According to r2SCAN+U, the O 1s core level of Ni2GeO4 (Fd-3m) has a binding energy from the valence band top of 529.24 eV.
According to r2SCAN + spin-orbit coupling, electrons in BN (boron nitride) (Fmm2) has a Seebeck coefficient at 900 K (doping 1e+18 per cm³) of -595 μV/K, a Seebeck coefficient at 900 K (doping 1e+19 per cm³) of -397 μV/K, a Seebeck coefficient at 900 K (doping 1e+20 per cm³) of -208 μV/K and a Seebeck coefficient at 900 K (doping 1e+21 per cm³) of -72 μV/K.
At the r2SCAN+rVV10 level, K2SnSe3 (P-1) shows a rms displacement at 298 K (K, a) of 0.185 Å, a rms displacement at 298 K (K, b) of 0.181 Å, a rms displacement at 298 K (K, c) of 0.172 Å, a rms displacement at 298 K (Sn, a) of 0.144 Å, a rms displacement at 298 K (Sn, b) of 0.139 Å and a rms displacement at 298 K (Sn, c) of 0.147 Å.
According to r2SCAN, LiCa₃RuO₆ (R3̄c) (300 K) has a median free path (heat carriers) of 18 nm, a median speed (heat carriers) of 3.7 km/s and a median lifetime (heat carriers) of 4.3 ps.
According to HSE06 + spin-orbit coupling, electrons in hexagonal Y2O2S (P-3m1) has a highest power factor over relaxation time (with a coefficient of at least 100 microvolt per K, 600 K) of 22 ×10¹⁰ W/(m K² s).
According to r2SCAN, Ca₅CuO₆ (C2/m) has an energy of formation of -2.7 eV per atom.
At the r2SCAN+U level, lanthanum orthoferrite (LaFeO₃) (600 K) shows a median free path (heat carriers) of 25 nm, a median speed (heat carriers) of 3.0 km/s and a median lifetime (heat carriers) of 7.1 ps.
According to r2SCAN, PbAs2O6 (P-31m) has a rms displacement along one axis at 0 K (Pb) of 0.036 Å, a rms displacement along one axis at 0 K (As) of 0.033 Å and a rms displacement along one axis at 0 K (O) of 0.053 Å.